A substitutional zinc atom neighboring interstitial nickel (Zn<sub>Si</sub>–Ni<sub>i</sub>) in silicon (Si) (charge -1, spin 1/2, about Cs symmetry, nucleus: Si with 1 Ni at 2.32 Å, 3 Si at 2.33 to 2.36 Å and 1 Zn at 2.52 Å, 2.32 Å from the atom with the most spin, mean of 2 alike) was studied in DFT-HSE06 (remark: the isotropic part lacks core polarization), where its principal ²⁹Si hyperfine value (smallest in size) equals -13.5 MHz, its principal ²⁹Si hyperfine value (middle in size) equals -17.0 MHz and its principal ²⁹Si hyperfine value (largest in size) equals -62.1 MHz. A boron-for-carbon substitution neighboring a vanadium-for-silicon substitution in 4H-silicon carbide [P6<sub>3</sub>mc] (4H polytype, charge -1, spin 1/2, on the quasi-cubic site of C and the quasi-cubic site of Si, about Cs symmetry, nucleus: Si with 4 C at 1.86 to 1.89 Å, 3.11 Å from the atom with the most spin, mean of 2 alike) was studied in DFT-HSE06 (remark: a mean over unlike nuclei or directions; sensitive to the k-mesh; the isotropic part lacks core polarization), where its principal ²⁹Si hyperfine value (smallest in size) equals -29.1 MHz, its principal ²⁹Si hyperfine value (middle in size) equals -29.4 MHz and its principal ²⁹Si hyperfine value (largest in size) equals -33.8 MHz.